Simulation summary

cubic diamond (C), interstitial Li atom by HSE06 (remark: the carriers may be the host's own; a lower state may be missing; this method missed its lab check on levels) => zero-phonon transition energy for hole capture by the q = 0 defect 4.74 eV, reorganisation energy λ for hole capture by a centre of charge 0 1.40 eV, average phonon energy for hole capture in charge state 0 79 meV, lower bound on the HR factor for hole capture at charge 0 17.7, classical activation energy for non-radiative capture of a hole by the defect with charge 0 1.98 eV, free-to-bound emission peak (radiative hole capture, initial q = 0) 3.33 eV
SiGe (space group F-43m) doped with 8.7×10²⁰ cm⁻³ In occupying 3.7% of the Si sublattice, chemically ordered alloy, periodic neutral impurities, r2SCAN lattice of the undoped host, spin-orbit coupling neglected by HSE06 on r2SCAN geometries (remark: not checked against measurements) => VBM shift upon doping, with host-core alignment 0.293 eV, spectral weight retained by the valence band edge 78 %, fraction of the valence band edge state on indium 8.6 %, conduction-band shift ΔEc relative to the undoped crystal, aligned at the host cores 0.055 eV, unfolded spectral weight of the conduction band minimum 97 %, fraction of the conduction band edge state on indium 1.5 %
reactant complex (RC) for the insertion reaction RhCl(CO)2 + SiCl2 → Rh(SiCl3)(CO)2 in the gas phase, spin multiplicity 1 by ωB97X-D3(BJ) => Rh–Cl separation for the bond that undergoes scission in the reaction 2.39 angstrom, Mayer bond order of the Rh–Cl bond broken in the reaction 0.47, Rh–Si distance (bond formed in the reaction) 3.21 angstrom, MBO of the Rh–Si bond that forms in the reaction 0.03, Si–Cl distance (bond formed in the reaction) 2.31 angstrom, MBO of the Si–Cl bond that forms in the reaction 0.71
elementary step AlHCl* → AlH* + Cl* at the Al/Co-terminated (110) surface of CoAl by r2SCAN+rVV10//rev-vdW-DF2 (remark: the same calculation in rev-vdW-DF2 missed its lab check; the slab's lower magnetic state isn't used) => energy barrier for the surface reaction from the adsorbed initial state 1.11 eV
elementary step CH3C(O)CHCCH* → CH3CCHCCH* + O* at the Al/Ir-terminated (110) surface of IrAl by RPBE//rev-vdW-DF2 (remark: not checked against measurements) => energy of reaction with all species adsorbed separately 0.28 eV
non-crystalline Al2O3 with 7.2 surface OH groups per square nanometer, reaction C4H4N* + H2 → pyrrole + H* at a full inhibitor layer of pyrrole (bound by pyrrole + OH* → C4H4N* + H2O; 2.7 per nm²), 1.11 nm² of surface per supercell by r2SCAN+rVV10 (remark: this method missed its lab check on layers' densities and losses; a higher saddle may lie on the way; one patch of a glass that a learned potential made; the slab has a lower form) => ETS − EIS, with the adsorbed state as initial state (IS) 1.71 eV, transition-state energy relative to the separated reactants 1.59 eV
reaction Ni(EtCp)2* → Ni(cyclo[C(CHCH3)CHCHCHCH])(EtCp)* + H* on Al/Ni-terminated NiAl(110) by harmonic transition-state theory on RPBE//rev-vdW-DF2 => log10 of the site-normalized backward rate constant in s⁻¹ at unit coverages, 300 °C 12.5, log10 of the fraction of gas-phase collisions with the surface that lead to reaction at 300 °C -17.9
diamond cubic Si (#227), Sn–vacancy pair (Sn_Si–V_Si), lowest-energy configuration for each charge state by DD-r2SCAN (remark: the spin is unsure) => P_min (q = 0), lowest principal value of the elastic dipole tensor Pij (P > 0 for expansion) -18.4 eV, middle principal value of the elastic dipole tensor Pij at q = 0 (positive = expands the crystal) -0.4 eV, maximum eigenvalue of the elastic dipole tensor Pij for q = 0 (positive = expansive) -0.4 eV